DFT results

- α-cristobalite SiO2(101) surface with 4.9 single silanol groups per nm², band of the symmetric C-H stretch of CH3 bonded to N (2 modes per cell) at the reacting site after the step O-HfCl3* + Me2NNH2 → O-HfCl2(NHNMe2)* + HCl (earlier: HfCl4 binds at O-H and loses Cl as HCl), supercell cross-section 1.6 nm²: rev-vdW-DF2 (remark: not checked against measurements; the product may have lower forms) IR band intensity per simulation cell (electric field along the surface normal) 32 km/mol